DFT results

With r2SCAN on HSE06 geometries, we obtain for a complex of a S-on-C substitution and a vanadium-on-Si substitution in 4H-SiC (4H polytype, charge +1, spin 1, on the quasi-cubic site of C and the quasi-cubic site of Si, about C3v symmetry, nucleus: C with 3 Si at 1.84 to 1.85 Å and 1 V at 1.98 Å, 1.98 Å from the atom with the most spin, mean of 3 alike) (remark: in a test radical the isotropic part was over 25% off the all-electron value) a ¹³C isotropic hyperfine parameter a_iso of -8.82 MHz and a b(¹³C) (where A∥ = a + 2b) of 1.73 MHz.
Calculations on a complex of a C-on-N substitution and a Mg-on-Al substitution in AlN (charge +1, spin 1/2, about C1 symmetry, nucleus: C with 1 N at 1.59 Å, 3 Al at 1.93 to 2.25 Å and 1 Mg at 2.37 Å, part of the defect and with the most spin) with r2SCAN on HSE06 geometries (remark: this charge is never the stable one; in a test radical the isotropic part was over 25% off the all-electron value) yield a ¹³C isotropic hyperfine parameter a_iso of 124 MHz and a b(¹³C) (where A∥ = a + 2b) of 63.3 MHz.